Calculated properties

| Compound | Space group | System | Functional | Remark | Work function Φ [eV] | measured |
|---|---|---|---|---|---|---|
| CoNi2Al3 | P21/m | (010) surface, 8.0 Å film | DFT-LDA | - | 4.90 | - |
| PtCu(110) surface | No. 99 | 3.9 Å slab | DFT (PBE) | - | 5.43 | - |
| Fe3Sn | Fm-3m | (110) surface, 4.2 Å film | RPBE | - | 4.09 | - |
| Pd2GeSi | Pmn21 | (100) surface, 3.5 Å film | DFT (PBEsol) | - | 4.77 | - |
| SrGe₂ | - | thin (112̄0)-oriented layer, approximately 8 Å thick | DFT (PBE) | - | 3.56 | - |
| hcp Ag(0001) surface | - | 7.2 Å slab | WC | - | 4.63 | Ag (phase not stated): work function = 4.64 eV (one particular crystal face) |
| Ta₅VC₆(100) surface | No. 12 | 6.6 Å slab | DFT (PBEsol) | - | 3.50 | - |
| Nb | - | thin (110)-oriented layer, ca. 12 Å thick, outermost niobium exchanged for tantalum | DFT (PBE) | - | 4.73 | - |
| Ga₂Se₂Te | No. 166 | nanosheet, 2L | rev-vdW-DF2 | - | 5.50 | - |
| CoPd(112̄0) surface | No. 166 | 7.9 Å slab | DFT (PBEsol) | - | 4.66 | - |
| HfTaS₂Te₂ | No. 10 | nanosheet, 3L | DFT-LDA | - | 4.90 | - |
| B11 TiCu(001) surface | - | 5.8 Å slab | DFT (PBEsol) | - | 4.25 | - |
| AgCuNiSn(100) surface | No. 31 | 6.7 Å slab | DFT-LDA | - | 4.94 | - |
| MoSeTe | No. 62 | nanosheet, 3L | DFT-LDA | - | 4.76 | - |
| W₃Mo₄(110) surface | No. 12 | 8.6 Å slab | r2SCAN meta-GGA | - | 4.39 | - |
| HfTaPtSe₆ | No. 8 | nanosheet, 1-layer | r2SCAN+rVV10 | doubtful | 4.68 | - |
| NbP(112̄0) surface | No. 187 | 9.9 Å slab | DFT-LDA | - | 4.36 | - |
| AuAg3 | R-3m | (11-20) surface, 5.7 Å film | DFT (PBEsol) | - | 4.46 | - |
| VWSi₄(010) surface | No. 65 | 7.8 Å slab | r2SCAN+rVV10 | - | 4.46 | - |
| ScCoSi(010) surface | No. 62 | 7.9 Å slab | DFT-LDA | - | 4.38 | - |
| TaNbAsP | Pc | (010) surface, 14.5 Å film | DFT (PBE) | - | 4.15 | - |
| Fe₂CoO₃(001) surface | No. 139 | 19.0 Å slab | DFT (PBE) | - | 3.67 | - |
| Hf₃NbN₄(100) surface | No. 12 | 5.2 Å slab | DFT (PBE) | - | 4.17 | - |
| VO₂ | - | thin (100)-oriented layer, approximately 11 Å thick | DFT (PBE) | - | 5.62 | - |